Compound	Space group	Case	Theory	Result
In8TeSSe6	#8	(100)-plane biaxial strain: +1.6%	r²SCAN+D3(BJ)	V/N 30.6 A^3/atom
AlBP2	-	sheet	DFT (LDA)	frequency of the lowest Γ-point optical mode (negative values denote imaginary frequencies) -75.14 1/cm
Ti3VCo8	#160	-	DFT (PBE)	magnetization M 0.26 Bohr magnetons per atom
GaAl5As6	Pmm2	+2% uniaxial strain along [010], other dimensions held	PBE0@PBE	calculated direct band gap 2.633 eV